Computed values

r2SCAN+rVV10//rev-vdW-DF2 run on MoCl4(a) → MoCl3(a) + Cl(a) on the Mo(110) surface with a preadsorbed hydrogen density of 5.3 atoms/nm², 1.12 nm² cell (remark: the same calculation in rev-vdW-DF2 missed its lab check on clean surfaces' barriers; the barrier may be too low, as DFT didn't follow the whole path; any barrier to entering the layer is left out) finished: apparent activation barrier, referenced to the gas-phase reactant = -5.57 eV
r2SCAN+rVV10//rev-vdW-DF2 run on elementary step Ir(acac)(CO)2(ads) → Ir(CO)2(ads) + acac(ads) on NH-precovered Ir(211) (7.7 NH/nm²), 1.82 nm² cell, acac: acetylacetonate (remark: the same calculation in rev-vdW-DF2 missed its lab check on clean surfaces' barriers) finished: apparent activation barrier, referenced to the gas-phase reactant = -2.50 eV, transition-state destabilisation relative to the clean surface, both energies referenced to the gas (positive = less stable) = 2.49 eV
rev-vdW-DF2 run on HCOOH* → COOH* + H* on ethylbenzene-precovered Ru(10-15) (1.8 molecules/nm²), 1.69 nm² cell, PhEt: ethylbenzene (remark: this method missed its lab check on clean surfaces' barriers; any barrier to entering the layer is left out; the saddle is mainly another motion than the bond's breaking) finished: apparent activation barrier, referenced to the gas-phase reactant = -1.10 eV
optB88-vdW//rev-vdW-DF2 run on dissociation step *RhCl(PF3)2 → *RhCl(PF3) + *PF3 on Cl/Rh(211) with 5.6 Cl atoms per nm² already on the surface, 1.78 nm² cell (remark: the same calculation in rev-vdW-DF2 missed its lab check on clean surfaces' barriers) finished: apparent activation barrier, referenced to the gas-phase reactant = -2.92 eV